At the SevenNet-l3i5 (machine-learned potential) level, Zr3Ni2Cu intermetallic (Cmmm) shows a lowest optical phonon at the zone centre (negative if imaginary) of -68.88 cm⁻¹. At the rVV10 level, C2H8FN4O4P (Cc) shows a lowest optical phonon at the zone centre (negative if imaginary) of 29.03 cm⁻¹. According to GFN1-xTB (tight binding), In4NPAs2 (P-4m2) has a lowest optical phonon at the zone centre (negative if imaginary) of 15.99 cm⁻¹. At the PET-MAD-S 1.6 (machine-learned potential) level, BaSiF6 (Fm-3m) shows a lowest optical phonon at the zone centre (negative if imaginary) of -48.51 cm⁻¹. According to PET-OMat-S+D3(BJ) (machine-learned potential), TeAsI (C2/m) has a lowest optical phonon at the zone centre (negative if imaginary) of 37.64 cm⁻¹. According to PET-OMAD-S (machine-learned potential), the copper gallium aluminum selenide Cu2GaAlSe4 (Aem2) has a lowest optical phonon at the zone centre (negative if imaginary) of 37.43 cm⁻¹. According to MACE-MPA-0 (machine-learned potential), KScSSe (R3m) has a lowest optical phonon at the zone centre (negative if imaginary) of 101.9 cm⁻¹. According to PET-MAD-S 1.6 (machine-learned potential), KTcCl6 (R-3m) has a lowest optical phonon at the zone centre (negative if imaginary) of -42.33 cm⁻¹.